Calculated properties

[HSE06] missing O atom with 2 H atoms added, near the boundary of monoclinic HfO2(001) on amorphous SiO2, 0.2 Å into the monoclinic HfO2 from interface 1 (remark: one site in one model; a metastable level; this method missed its lab check): transition level above valence band of monoclinic HfO2 (0/-1) = 5.27 eV, transition level above valence band of monoclinic HfO2 (-1/-2) = 4.88 eV